First-principles data

Within r²SCAN+U, Li<sub>5</sub>Cr<sub>2</sub>V<sub>5</sub>O<sub>12</sub> (P1) is found to have a mean Bader effective charge Q<sub>B</sub> of Li of 0.90 e, a mean Bader effective charge Q<sub>B</sub> of Cr of 1.81 e, a mean Bader effective charge Q<sub>B</sub> of V of 1.75 e and a mean Bader effective charge Q<sub>B</sub> of O of -1.41 e.
Within DFT-r2SCAN, ordered PdPtSe<sub>0.5</sub>S<sub>1.5</sub> (P-4m2) is found to have a mean Bader effective charge Q<sub>B</sub> of Pd of 0.30 e, a mean Bader effective charge Q<sub>B</sub> of Pt of 0.31 e, a mean Bader effective charge Q<sub>B</sub> of Se of -0.21 e and a mean Bader effective charge Q<sub>B</sub> of S of -0.34 e.
Within r²SCAN+U, Sr<sub>2</sub>LaTi<sub>2</sub>O<sub>7</sub> (Cm) is found to have a mean Bader effective charge Q<sub>B</sub> of Sr of 1.60 e, a mean Bader effective charge Q<sub>B</sub> of La of 2.09 e, a mean Bader effective charge Q<sub>B</sub> of Ti of 2.20 e and a mean Bader effective charge Q<sub>B</sub> of O of -1.39 e.
NiIr<sub>2</sub>Cu (P4mm) was studied in DFT-r2SCAN, where its mean Bader effective charge Q<sub>B</sub> of Ni equals 0.13 e, its mean Bader effective charge Q<sub>B</sub> of Ir equals -0.14 e and its mean Bader effective charge Q<sub>B</sub> of Cu equals 0.15 e.
Li2PbGeS4 (I-42m) was studied in DFT-r2SCAN, where its mean Bader effective charge Q<sub>B</sub> of Li equals 0.89 e, its mean Bader effective charge Q<sub>B</sub> of Pb equals 1.15 e, its mean Bader effective charge Q<sub>B</sub> of Ge equals 1.45 e and its mean Bader effective charge Q<sub>B</sub> of S equals -1.10 e.
Within r²SCAN+rVV10, C<sub>22</sub>H<sub>12</sub>Br<sub>4</sub>FeO<sub>2</sub>S<sub>16</sub> (P1) is found to have a mean Bader effective charge Q<sub>B</sub> of Fe of 1.34 e, a mean Bader effective charge Q<sub>B</sub> of H of 0.11 e, a mean Bader effective charge Q<sub>B</sub> of C of -0.13 e, a mean Bader effective charge Q<sub>B</sub> of O of -1.18 e, a mean Bader effective charge Q<sub>B</sub> of S of 0.30 e and a mean Bader effective charge Q<sub>B</sub> of Br of -0.55 e.
Within DFT-r2SCAN, YPd<sub>2</sub>In (P6<sub>3</sub>/mmc) is found to have a mean Bader effective charge Q<sub>B</sub> of Y of 1.77 e, a mean Bader effective charge Q<sub>B</sub> of Pd of -1.02 e and a mean Bader effective charge Q<sub>B</sub> of In of 0.28 e.
Sc2PtSi (P21/m) was studied in DFT-r2SCAN, where its mean Bader effective charge Q<sub>B</sub> of Sc equals 1.63 e, its mean Bader effective charge Q<sub>B</sub> of Pt equals -2.10 e and its mean Bader effective charge Q<sub>B</sub> of Si equals -1.15 e.
Ir4AgB3 (Pmmm) was studied in DFT-r2SCAN, where its mean Bader effective charge Q<sub>B</sub> of Ir equals -0.26 e, its mean Bader effective charge Q<sub>B</sub> of Ag equals 0.18 e and its mean Bader effective charge Q<sub>B</sub> of B equals 0.29 e.
Fe<sub>5</sub>Co<sub>3</sub> (I4/mmm) was studied in DFT-r2SCAN, where its mean Bader effective charge Q<sub>B</sub> of Fe equals 0.15 e and its mean Bader effective charge Q<sub>B</sub> of Co equals -0.26 e.
SrMn(PO<sub>4</sub>)<sub>2</sub> (P-3) was studied in r²SCAN+U, where its mean Bader effective charge Q<sub>B</sub> of Sr equals 1.72 e, its mean Bader effective charge Q<sub>B</sub> of Mn equals 2.14 e, its mean Bader effective charge Q<sub>B</sub> of P equals 3.87 e and its mean Bader effective charge Q<sub>B</sub> of O equals -1.45 e.
Within DFT-r2SCAN, Sc<sub>4</sub>AuS<sub>2</sub> (Cmcm) is found to have a mean Bader effective charge Q<sub>B</sub> of Sc of 1.47 e, a mean Bader effective charge Q<sub>B</sub> of Au of -2.48 e and a mean Bader effective charge Q<sub>B</sub> of S of -1.70 e.
ScSn<sub>2</sub> (I4<sub>1</sub>/amd) was studied in DFT-r2SCAN, where its mean Bader effective charge Q<sub>B</sub> of Sc equals 1.43 e and its mean Bader effective charge Q<sub>B</sub> of Sn equals -0.72 e.
Within DFT-r2SCAN, LaFeBN (P4/nmm) is found to have a mean Bader effective charge Q<sub>B</sub> of La of 1.72 e, a mean Bader effective charge Q<sub>B</sub> of Fe of 0.12 e, a mean Bader effective charge Q<sub>B</sub> of B of 0.20 e and a mean Bader effective charge Q<sub>B</sub> of N of -2.05 e.
Within DFT-r2SCAN, Zr<sub>5</sub>TaSb<sub>2</sub> (I4/mcm) is found to have a mean Bader effective charge Q<sub>B</sub> of Zr of 0.98 e, a mean Bader effective charge Q<sub>B</sub> of Ta of -1.56 e and a mean Bader effective charge Q<sub>B</sub> of Sb of -1.68 e.
TiTaMnFe (F-43m) was studied in DFT-r2SCAN, where its mean Bader effective charge Q<sub>B</sub> of Ti equals 1.35 e, its mean Bader effective charge Q<sub>B</sub> of Ta equals 0.67 e, its mean Bader effective charge Q<sub>B</sub> of Mn equals -0.83 e and its mean Bader effective charge Q<sub>B</sub> of Fe equals -1.18 e.